Calculated properties

## low-k organosilicate glass (SiCOH) with a 1:1 CH3:Si ratio (Si$_{22}$C$_{22}$O$_{33}$H$_{66}$ supercell), reaction Si-CH3 + HBr → Si-Br + CH4 of one molecule with one Si-CH3 bond, molecule alongside but not yet reacted, at one 1.84 Å bond between the attacked Si (bonded to 3 O, 1 C) and the leaving C (bonded to 3 H, 1 Si, at 111°, 111° and 112° to the bond), selected for its low transition state
r²SCAN+rVV10 results
remark: the glass is a bond-switching model
Si(attacked)–C(leaving) distance: 1.83 Å
interatomic distance from the attacked Si center to the Br of the reacting molecule: 3.89 Å
distance between the Br of the molecule and the transferred H: 1.47 Å
interatomic distance between the departing C and the migrating H: 3.24 Å

## hydrogenated amorphous silicon carbonitride (a-SiCN:H, 21 at.% H, Si$_{46}$N$_{32}$C$_{26}$H$_{28}$ cell), reaction Si-C + HCl → Si-Cl + H-C of one molecule with one Si-C bond, at one 1.92 Å bond picked as typical, with the attacked Si bonded to 1 H, 1 N and 2 C, and the leaving C to 4 Si at angles of 97°, 111° and 119° to the bond, in the product
r²SCAN+rVV10 results
remark: the glass is a bond-switching model; the molecule splits at another bond first
Si(attacked)–C(leaving) distance: 3.18 Å
interatomic distance from the attacked Si center to the Cl of the reacting molecule: 2.01 Å
distance between the Cl of the molecule and the transferred H: 2.90 Å
interatomic distance between the departing C and the migrating H: 1.09 Å